Calculations on Rh grown at 3 ML/s on Rh(100) held at 680 K with PBE yield a terrace barrier of 0.912 eV and a descent barrier of 1.21 eV.
With PBE, we obtain for the (001) face of intermetallic LaAu (#62) a surface energy of 0.82 J/m2.
Calculations on intermetallic RbLaPt4 (#166) with r²SCAN+rVV10 yield a bulk modulus of 119 GPa, a shear modulus of 42 GPa and a Young's modulus of 113 GPa.
With PBEsol, we obtain for Al2O3: α-Al2O3 with 1 Al and 1 H added, in charge state +2, structure 5631b4 an energy from the start of -0.39 eV.
Calculations on intermetallic LaRh (#194) with r2SCAN yield a net magnetic moment of 0.00 μB/atom.
With r2SCAN, we obtain for RbAlSi (P4/nmm) a volume of 27.1 Å³/atom.
With r²SCAN, we obtain for GaAs, doped with 10^19.5 cm⁻³ Mg, grown at 900 °C with anion share 1 a log10 of the holes per cm³ of 19.49, a log10 of the compensating charge per cm³ of 17.58 and a supersaturation of 0.0966 eV.
Calculations on Nowotny–Juza LiCdAs with r²SCAN+rVV10 yield a volume of 20.3 Å³/atom.